## RuRhInSn (Pmmm)
r²SCAN results
electrons per atom (filled shells, Ru 4d): 7.6
band centre from the Fermi level (filled shells, Ru 4d): -2.46 eV
electrons per atom (filled shells, Rh 4d): 8.5
band centre from the Fermi level (filled shells, Rh 4d): -2.85 eV
electrons per atom (filled shells, In 5s): 1.0
band centre from the Fermi level (filled shells, In 5s): -7.24 eV

## Co$_3$Sn$_4$ (C2/m)
r²SCAN results
mean Bader basin volume (Co): 13.7 Å³
mean Bader basin volume (Sn): 21.1 Å³

## Ca2Pd6SiB (R-3m)
r²SCAN results
colour CIELAB (L*): 79
colour CIELAB (a*): -5
colour CIELAB (b*): 4
colour CIELAB (C*): 6

## Sr$_2$NiIrGa$_4$ (Amm2)
r²SCAN results
electrons per atom (filled shells, Ga 4p): 2.4
band centre from the Fermi level (filled shells, Ga 4p): -2.88 eV

## Ca$_3$Cu$_2$Ga$_3$ (Cmcm)
r²SCAN results
permittivity at 633 nm (ε1): -6.8
permittivity at 633 nm (ε2): 17

## Sc4CoAs (Pnma)
r²SCAN results
nearest neighbours (Sc–Co): 2.56 Å
nearest neighbours (Sc–As): 2.78 Å

## C5H5CuIN3O (C2/c)
r²SCAN+rVV10 results
elastic constant (C44): 6.7 GPa
elastic constant (C55): 7.8 GPa
elastic constant (C66): 2.0 GPa
elastic constant (C15): -4.0 GPa
elastic constant (C25): 3.2 GPa
elastic constant (C35): 3.2 GPa

## SrMnAs$_2$ (P4/nmm)
r²SCAN results
magnetic moment: 0.00 μB per atom

## ordered K$_{0.5}$Li$_{1.5}$PaSe$_3$ (C2/m)
r²SCAN+rVV10 shifted to the HSE06 gap results
refractive index at 589 nm (at 15° from c): 2.36
refractive index at 589 nm (at 20° from b): 2.55
refractive index at 589 nm (at 32° from a): 2.63

## ThGeO4 (I41/amd)
r²SCAN results
electron density of states mass: 0.58 m_e
effective density of conduction states at 300 K: 1.1e+19 per cm³
distance to the next conduction band: 1.13 eV
hole mass: 1.1 m_e
hole density of states mass: 7.1 m_e
effective density of valence states at 300 K: 4.8e+20 per cm³

## Ti2Mn3Ge (P63/mmc)
r²SCAN results
site moments (Ti): -0.68 μB

## Sr$_3$Cu (Cmcm)
r²SCAN+rVV10 results
nearest neighbours (Sr–Cu): 3.14 Å

## ZrGaAl (P-6m2)
r²SCAN results
plasma frequency: 3.22 eV
rms Fermi velocity: 5.75 ×10⁵ m/s
resistivity times mean free path: 27.9 ×10⁻¹⁶ Ω m²
lowest plasma frequency: 2.94 eV
highest plasma frequency: 3.71 eV
resistivity times mean free path along best axis: 21.8 ×10⁻¹⁶ Ω m²

## CaAl$_4$Si$_2$O$_{11}$ (Cc)
r²SCAN results
mean Bader basin volume (Ca): 11.8 Å³
mean Bader basin volume (Al): 3.2 Å³
mean Bader basin volume (Si): 2.5 Å³
mean Bader basin volume (O): 12.0 Å³

## CuGe (P6$_3$/mmc)
r²SCAN results
interband ε2 (0.5 eV): 40
interband ε2 (0.75 eV): 50
interband ε2 (1 eV): 47
interband ε2 (1.25 eV): 33
interband ε2 (1.5 eV): 37
interband ε2 (2 eV): 22

## Cs2RbRuCl6 (Fm-3m)
r²SCAN+rVV10 results
electron effective mass: 8.20 electron masses